First-principles data

crystal	symmetry	theory	theoretical bandgap energy [eV]
L12 Ni3Ge	Pm-3m	PBEsol+DMFT	0.00
Sr₂NiAl₂Ga	P-6m2, no. 187	DFT-LDA	0.00